First-principles data

non-crystalline HfO<sub>2</sub> with 6.7 surface OH groups per square nanometer, reaction [C6H5N]H* + Hf(OtBu)4 → [C6H5N]Hf(OtBu)3* + tBuOH (Hf(OtBu)4 = tetrakis(tert-butoxo)hafnium) at a full inhibitor layer of aniline (bound by aniline + OH* → C6H6N* + H2O; 4.2 per nm²), 1.19 nm² cell, gas at 10 Pa; transition-state theory on ωB97M-V//r2SCAN+rVV10 (remark: not checked against measurements; crowded by its periodic images; from a constrained structure, not a true saddle; one patch of a glass that a learned potential made; the products lie above the transition state; with estimated vibrations); log10(k/s⁻¹) from the adsorbed state at 250 °C -15.8
α-cristobalite SiO<sub>2</sub>(101) (Si-H coverage 4.9 nm⁻²), reaction BuSH → SBu* + H* (by S-H scission, opening one of the surface's Si-O bonds; BuSH = butanethiol), 1.63 nm² cell, gas at 10 Pa; transition-state theory on rev-vdW-DF2//r2SCAN+rVV10 (remark: this method missed its lab check on sticking probabilities; with estimated vibrations); log10(k/s⁻¹) from the adsorbed state at 250 °C -4.4
non-crystalline Al<sub>2</sub>O<sub>3</sub> with 7.2 surface OH groups per square nanometer, reaction O-[C2H5]* + MoCl5 → O-MoCl4* + [C2H5]Cl at a full inhibitor layer of iodoethane (bound by EtI + H* → C2H5* + HI; 4.5 per nm²), 1.11 nm² cell, gas at 10 Pa; transition-state theory on HSE06-D3(BJ)//r2SCAN+rVV10 (remark: not checked against measurements; from a constrained structure, not a true saddle; one patch of a glass that a learned potential made; the slab has a lower form; with estimated vibrations); log10(k/s⁻¹) from the adsorbed state at 400 °C -10.1
bare W(110), reaction MoCl5 → MoCl4* + Cl* at a full inhibitor layer of bis(dimethylamino)dimethylsilane (bound by SiMe2(NMe2)2 → SiC4H12N* + C2H6N*; 1.3 per nm²), less one molecule per cell,, 1.48 nm² cell, gas at 10 Pa; transition-state theory on rev-vdW-DF2//r2SCAN+rVV10 (remark: not checked against measurements; with estimated vibrations); log10(k/s⁻¹) from the adsorbed state at 400 °C 9.6
hydroxylated m-ZrO<sub>2</sub>(-111) with 4.5 × 10¹⁴ bridging OH/cm², reaction [C2H3O2]* + Zr(NMe2)4 → NMe2* + [C2H3O2]Zr(NMe2)3* (Zr(NMe2)4 = tetrakis(dimethylamido)zirconium) at a full inhibitor layer of acetic acid (bound by AcOH + OH* → C2H3O2* + H2O; 4.5 per nm²), less one molecule per cell,, 1.33 nm² cell, gas at 10 Pa; transition-state theory on HSE06-D3(BJ)//r2SCAN+rVV10 (remark: not checked against measurements; from a constrained structure, not a true saddle; the constraint may raise the top; with estimated vibrations); log10(k/s⁻¹) from the adsorbed state at 250 °C 1.4
clean TiN(100), reaction Ru(PhEt)(Et-chd) → Ru(PhEt)* + Et-chd* (Ru(PhEt)(Et-chd) = (1-ethyl-1,4-cyclohexadiene)(ethylbenzene)ruthenium) at a full inhibitor layer of pyridine (bound by pyridine → C5H4N* + ½ H2; 4.5 per nm²), 1.78 nm² cell, gas at 10 Pa; transition-state theory on optB88-vdW//r2SCAN+rVV10 (remark: not checked against measurements; a structure isn't fully relaxed; a surface atom is drawn up, over an unknown barrier; from a constrained structure, not a true saddle; its electronic state is in doubt; with estimated vibrations); log10(k/s⁻¹) from the adsorbed state at 250 °C -52.7
bare Ru(0001), reaction Hf(NMe2)4 → Hf(NMe2)3* + NMe2* (Hf(NMe2)4 = tetrakis(dimethylamido)hafnium) at a full inhibitor layer of butanethiol (bound by BuSH → C4H9S* + ½ H2; 5.7 per nm²), 1.57 nm² cell, gas at 10 Pa; transition-state theory on rev-vdW-DF2//r2SCAN+rVV10 (remark: not checked against measurements; a surface atom is drawn up, over an unknown barrier; from a constrained structure, not a true saddle; with estimated vibrations); log10(k/s⁻¹) from the adsorbed state at 250 °C -61.3
bare copper(100), reaction BuSH → SH* + C4H9* (BuSH = butanethiol), 1.01 nm² cell, gas at 10 Pa; transition-state theory on rev-vdW-DF2//r2SCAN+rVV10 (remark: this method missed its lab check on sticking probabilities; with estimated vibrations); log10(k/s⁻¹) from the adsorbed state at 250 °C 4.3
bare cobalt(0001), reaction [C4H9S]* + Ru(EtCp)2 → EtCp* + [C4H9S]Ru(EtCp) (Ru(EtCp)2 = bis(ethylcyclopentadienyl)ruthenium) at a full inhibitor layer of butanethiol (bound by BuSH → C4H9S* + ½ H2; 6.1 per nm²), less one molecule per cell,, 1.47 nm² cell, gas at 10 Pa; transition-state theory on rev-vdW-DF2//r2SCAN+rVV10 (remark: not checked against measurements; a structure isn't fully relaxed; an inhibitor lifts off the surface, over an unknown barrier; from a constrained structure, not a true saddle; with estimated vibrations); log10(k/s⁻¹) from the adsorbed state at 250 °C -23.4
bare Mo(110), reaction PhSH → S* + C6H5* + H* (in which further bonds part too; PhSH = benzenethiol), 1.12 nm² cell, gas at 10 Pa; transition-state theory on rev-vdW-DF2//r2SCAN+rVV10 (remark: this method missed its lab check on sticking probabilities; with estimated vibrations); log10(k/s⁻¹) from the adsorbed state at 250 °C 8.4
a-Si<sub>3</sub>N<sub>4</sub> with 4.3 NH<sub>2</sub>/nm² and 4.3 NH/nm², reaction [C5HF6O2]* + Ru(EtCp)2 → EtCp* + [C5HF6O2]Ru(EtCp) (Ru(EtCp)2 = bis(ethylcyclopentadienyl)ruthenium) at a full inhibitor layer of hexafluoroacetylacetone (enol) (bound by Hhfac + NH2* → C5HO2F6* + NH3; 1.7 per nm²), 1.16 nm² cell, gas at 10 Pa; transition-state theory on optB88-vdW//r2SCAN+rVV10 (remark: not checked against measurements; from a constrained structure, not a true saddle; its edge-sharing tetrahedra may be unusually reactive; one patch of a glass that a learned potential made; the slab has a lower form; with estimated vibrations); log10(k/s⁻¹) from the adsorbed state at 250 °C -34.5
clean C54-TiSi<sub>2</sub>(001), reaction Ru(chd)(CO)3 → Ru(CO)3* + chd* (with further changes of bonds; Ru(chd)(CO)3 = tricarbonyl(1,3-cyclohexadiene)ruthenium), 1.57 nm² cell, gas at 10 Pa; transition-state theory on rev-vdW-DF2//r2SCAN+rVV10 (remark: this method missed its lab check on sticking probabilities; a lower path may exist; includes a rearrangement of the surface; other bonds change too; the adsorbed molecule has a nearly broken bond; the slab has a lower form); log10(k/s⁻¹) from the adsorbed state at 250 °C 6.8
Cu2O(100) with 5.6 bridging OH per nm² (a model of copper's native oxide), reaction Zr(NMe2)4 → Zr(NMe2)3* + NMe2* (with further changes of bonds; Zr(NMe2)4 = tetrakis(dimethylamido)zirconium), 1.43 nm² cell, gas at 10 Pa; transition-state theory on optB88-vdW//r2SCAN+rVV10 (remark: r2SCAN+rVV10 missed its lab check on sticking probabilities; crowded by its periodic images; includes a rearrangement of the surface; the saddle may be that of another motion; with estimated vibrations); log10(k/s⁻¹) from the adsorbed state at 250 °C 6.9
Si(100)-(2×1), with one H on each dimer atom, reaction Si-H* + MoCl5 → Si-MoCl4* + HCl at a full inhibitor layer of butylphosphonic acid (bound by BuPO3H2 + H* → PC4H10O3* + H2; 5.1 per nm²), 1.18 nm² cell, gas at 10 Pa; transition-state theory on optB88-vdW//r2SCAN+rVV10 (remark: not checked against measurements; a surface atom is drawn up, over an unknown barrier; from a constrained structure, not a true saddle; its electronic state is in doubt; other bonds change too; with estimated vibrations); log10(k/s⁻¹) from the adsorbed state at 400 °C -17.8